First-principles data

With r2SCAN, we obtain for Ti6In2C [Fm-3m] a L* value of 77, an a* (CIELAB colour) of 3, a CIE 1976 b* coordinate of 1 and a C* (CIELAB color) of 3.
Calculations on ScCo3B [Pm-3m] with r2SCAN yield a L* value of 78, an a* (CIELAB colour) of -2, a CIE 1976 b* coordinate of 3 and a C* (CIELAB color) of 3.
Calculations on Ca5PtGa2 [I4/mcm] with r2SCAN yield a L* value of 79, an a* (CIELAB colour) of -2, a CIE 1976 b* coordinate of 0.00 and a C* (CIELAB color) of 2.
Calculations on ZrPt7Ge2 [I4/mmm] with r2SCAN yield a L* value of 82, an a* (CIELAB colour) of -3, a CIE 1976 b* coordinate of 2 and a C* (CIELAB color) of 3.